Computed values

titanium disilicide in Fddd, No. 70, point defect Arᵢ, ground-state site, kick-out geometry with Ar on the Si site, Ar neighbors: 5 Ti and 10 Si, matrix Si shifted off-lattice / DFT-r2SCAN / minimum Ar-Ti distance: 2.67 Å / minimum Ar-Si distance: 2.85 Å / Ar–vacancy distance (vacancy on the nearest ideal Si site): 0.26 Å